Computed values

With PBE0, we obtain for ordered PbZr0.5Ti0.5O3 (space group Pmm2) a calculated lowest direct bandgap of 4.341 eV. With PBE+U, we obtain for ordered Na0.75Li0.25Mn2O4 (space group Pm) a largest atomic spin magnetic moment of 3.860 μ_B. Calculations on B2 MgLa (space group Pm-3m) with DFT-PBEsol yield a DOS near E_F (about ±0.2 eV) of 1.005 states/eV per atom, an average electron speed at the Fermi level of 3.698 10⁵ m/s, a Hill-averaged shear modulus G_H of 21.68 GPa, a Young's modulus E in the Hill approximation of 54.31 GPa, a second-order elastic constant C11 of 48.18 GPa and a second-order elastic constant C12 of 30.85 GPa. Calculations on ZrN (space group P63/mmc) (-4.5% biaxial strain in the (0001) plane, other dimensions held) with DFT-PBEsol yield a DOS near E_F (about ±0.2 eV) of 0.275 states/eV per atom, an energy relative to the unstrained structure of 107.5 meV/atom and a mean in-plane normal stress in the tension-positive convention of -35.15 GPa. With DFT (r2SCAN), we obtain for ErAuAl (space group F-43m) a calculated VBM–CBM gap of 0.00 eV. With MACE-MPA-0 (machine-learned potential), we obtain for Sn4SeSTe2 (space group P2/m) a Hill-averaged shear modulus G_H of 20.28 GPa, a Young's modulus E in the Hill approximation of 52.62 GPa, a Poisson's ratio (Voigt–Reuss–Hill average) of 0.297, an isotropic aggregate V_P of 3.446 km s⁻¹, a polycrystalline transverse sound velocity of 1.850 km s⁻¹ and a θ_D from the mean sound velocity of 199.1 K. Calculations on β-Ge3N4 (+1.2% axial strain in the [1-100] direction) with revPBE yield a calculated VBM–CBM gap of 2.21 eV. Calculations on a 2D sheet of Bi2Te3 with DFT (LDA) yield a wavenumber of the lowest-lying optical phonon at the Brillouin zone centre (negative if imaginary) of 41.31 1/cm. Calculations on YScAlN3 (space group P3m1) (keeping the YScGaN3 lattice) with r2SCANh yield a calculated lowest direct bandgap of 2.642 eV. With DFT (LDA), we obtain for VS2 (space group Pa-3) a total magnetic moment per atom of 0.43 μB per atom. With DFT-PBE, we obtain for ordered Co3Ge0.5Si0.5 (space group P4/mmm) a DOS near E_F (about ±0.2 eV) of 1.488 states/eV per atom, a spin polarization ratio near the Fermi energy of -79.34 % and a largest atomic spin magnetic moment of 1.147 μ_B. With DFT (r2SCAN), we obtain for Sc3SnGe (space group Pm-3m) a mean atomic volume of 25.0 Å^3/atom. Calculations on CoPt2PdSi4 (space group Pm) (biaxially strained by +2% in the (100) plane) with DFT-PBE yield a lattice parameter along the a axis of 5.365 Å, a unit cell dimension b of 3.577 Å, a lattice constant c of 6.115 Å, a crystal density of 9.449 g/cm3, an average nearest-neighbor distance ⟨d_NN⟩ of 2.390 Å and a shortest Pt–X distance (X in the first shell) of 2.420 Å. Calculations on a sheet of ZrSe2 (-1.2% uniaxial strain along a shortest lattice vector) with DFT-PBE yield an EA of 5.15 eV. With PBE0, we obtain for CsPbCl3 (space group Pm-3m) (keeping the CsHgCl3 lattice) a calculated lowest direct bandgap of 2.494 eV. With GFN1-xTB (tight binding), we obtain for Pb8SeTe7 (space group C2/m) (+0.8% uniaxial strain along [010]) an energy relative to the unstrained structure of 0.323 meV/atom and an axial stress under uniaxial loading (tensile positive) of 0.428 GPa. Calculations on ZnGaAlO4 (space group Imma) with DFT-PBEsol yield a mean atomic volume of 9.9 Å^3/atom. With r2SCAN+rVV10, we obtain for PtNiGeSi (space group Pmn21) an electronic DOS g(E_F) of 0.285 states/eV per atom. With DFT-PBEsol, we obtain for MoNbWC3 (space group P3m1) a formation enthalpy of -0.15 eV per atom. With DFT-PBEsol, we obtain for a sheet of GeBiSbTe4 (remark: doubtful) an ionization energy of 4.66 eV. Calculations on Li5AsO (space group F-43m) with DFT-PBE yield a hole conductivity effective mass (directional harmonic mean) of 0.186 m_e. Calculations on ordered Ge0.5Sn0.25Si0.25O2 (space group P1) (biaxially strained by -1.5% in the (001) plane) with DFT-PBEsol yield a mean atomic volume of 16.7 Å^3/atom. Calculations on InB5As2Sb4 (space group P3m1) with DFT (r2SCAN) yield a DOS near E_F (about ±0.4 eV) of 0.094 states/eV per atom. With GW (G0W0@PBE), we obtain for zinc-blende GaP (space group F-43m) (on the lattice of AlP) a calculated lowest direct bandgap of 2.785 eV. When unstrained GaP (F-43m) is measured, the smallest direct gap is 2.88 eV (0 K, optical absorption).